{"compound": "Gd2HgS4", "space_group": "Fd-3m", "method": "r²SCAN", "formation energy per atom [eV/atom]": -1.72}
{"compound": "Ag8Hg16PdIn7Se32", "space_group": "P1", "method": "r²SCAN+rVV10", "bulk modulus B [GPa]": 46}
{"compound": "Sr2Zn3Ge", "space_group": "Pmm2", "method": "r²SCAN+rVV10", "crystal elongation from the Wulff construction": 1.04, "Wulff shape flatness": 1.09, "weighted surface energy γ̄ (Wulff shape) [J/m^2]": 0.876, "5 nm particle formation energy [eV/atom]": -0.234, "sphericity of the Wulff shape": 0.93}
{"compound": "rock-salt CdO", "system": "Fe interstitial (Fe_{i})", "method": "r²SCAN", "remark": "with the framework broken", "binding energy Eb of one inserted Fe atom [eV]": -2.75}
{"compound": "Bi3Te2Se", "space_group": "P-3m1", "method": "r²SCAN+rVV10", "volume [Å³/atom]": 33.5}
{"compound": "CN", "space_group": "R-3m", "method": "HSE", "theoretical energy band gap [eV]": 3.09}
{"compound": "CdIn4As4Se", "space_group": "R3m", "system": "start: HSE06", "method": "GW (G0W0 from HSE06)", "theoretical energy band gap [eV]": 0.51}
{"compound": "CaAl3", "space_group": "P6_3/mmc", "method": "r²SCAN", "calculated density [g/cc]": 2.47, "formation energy with respect to competing phases [meV/atom]": 12, "cohesive energy (E_coh) [eV/atom]": 3.47, "Fermi-level density of states [per eV per atom]": 0.42}
{"compound": "Cu2ZnSiSeS3(101) surface", "space_group": "P1", "method": "r²SCAN", "surface energy σ [J/m^2]": 0.52}
{"compound": "K2Pb2O3", "space_group": "I2_13", "method": "G0W0 with spin-orbit coupling", "theoretical energy band gap [eV]": 2.31}
{"compound": "Ho3Ni6Ga2", "space_group": "Im-3m", "method": "r²SCAN", "minimum anti-site pair energy [eV]": 1.06}
{"compound": "LiMn4N4", "space_group": "I4/m", "method": "r²SCAN", "site magnetic moment (max.) [Bohr magnetons]": 2.71, "net magnetization [T]": 0.00, "Fermi-level spin polarization magnitude [%]": 0.00, "energy change from FM to the most stable non-FM ordering [meV per magnetic atom]": -284}
{"compound": "Mn3WO6(11-20) surface", "space_group": "R-3", "method": "r²SCAN", "ΔE_ads(CO) at a metal/metalloid cation site [eV]": -0.71}
{"compound": "Sm2Co15Ga2", "space_group": "R-3m", "method": "r²SCAN", "formation energy per atom [eV/atom]": -0.07}
{"compound": "Zr5TiN6", "space_group": "C2/m", "system": "dilute Ag solute", "method": "r²SCAN", "enthalpy of solution of Ag substituting for N [eV]": 5.30, "E_sol(Ag_N) at the solubility limit [eV]": 5.30, "relaxation volume of Ag on the N site [Å3]": 16.3}
{"compound": "Al32Si16Te15Se", "space_group": "P-4", "method": "HSEsol", "theoretical energy gap including spin-orbit interaction [eV]": 1.37, "calculated density [g/cc]": 3.34, "formation energy with respect to competing phases [meV/atom]": 45}
{"compound": "PdPt2Bi2", "space_group": "R-3m", "method": "r²SCAN", "formation energy per atom [eV/atom]": -0.23}
{"compound": "SrSiF6", "space_group": "R-3m", "method": "r²SCAN+U", "net magnetization [μB per atom]": 0.00}
{"compound": "Sc5Se8", "space_group": "C2/m", "method": "GGA-PBEsol", "formation energy per atom [eV/atom]": -1.59}
{"compound": "Ac4GeTe3", "space_group": "Cmmm", "method": "r²SCAN", "calculated density [g/cc]": 7.57, "formation energy with respect to competing phases [meV/atom]": 3, "cohesive energy (E_coh) [eV/atom]": 4.75, "Fermi-level density of states [per eV per atom]": 0.41}
{"compound": "HfTiO4", "space_group": "P2_12_12", "method": "r²SCAN", "electron polaron level depth (E_CBM − ε_pol) [eV]": 1.26, "self-trapping energy EST for electrons [eV]": 0.48, "self-trapping energy of a metal- or metalloid-centered electron polaron [eV]": 0.48}
{"compound": "Sc2CoGe2", "space_group": "C2/m", "method": "r²SCAN", "bulk modulus B [GPa]": 111}
{"compound": "Lu2Ge2O7", "space_group": "C2/m", "system": "O vacancy (V_{O})", "method": "r²SCAN, against HSE06's band edges", "donor transition level below the conduction band minimum [eV]": 2.80, "acceptor ionisation energy (EA − EV) [eV]": 4.93, "depth of the deepest CTL from the closest band edge [eV]": 2.80}
{"compound": "La2Zn3Ga5", "space_group": "Ibam", "method": "r²SCAN", "bulk modulus B [GPa]": 79}
{"compound": "Mg2ZnS3", "space_group": "Cc", "system": "neutral Zn vacancy (V_{Zn}), Zn-rich regime", "method": "r²SCAN", "formation enthalpy [eV]": 4.98}
{"compound": "Ca7MnZr8(BO3)16", "space_group": "R-3", "method": "r²SCAN", "remark": "the magnetic order is undecided", "net magnetization [μB per atom]": 0.06}
{"compound": "PbGe3Se4", "space_group": "Pmn2_1", "method": "r²SCAN+rVV10", "formation energy per atom [eV/atom]": -0.31}
{"compound": "CuGeAsS", "space_group": "Pmm2", "method": "r²SCAN", "calculated density [g/cc]": 4.98, "cohesive energy (E_coh) [eV/atom]": 3.56, "Fermi-level density of states [per eV per atom]": 0.197}
{"compound": "RuSi8As8S7", "space_group": "P1", "method": "r²SCAN+rVV10", "volume [Å³/atom]": 21.7}
{"compound": "Cu2HgSiTeS3", "space_group": "Cm", "method": "HSE", "theoretical energy band gap [eV]": 1.21}
{"compound": "Ta2V3Os", "space_group": "R-3m", "system": "(11-26) surface", "method": "r²SCAN", "WF [eV]": 3.97}
{"compound": "Zr4SiC3", "space_group": "P6_3/mmc", "method": "r²SCAN", "formation energy per atom [eV/atom]": -0.94}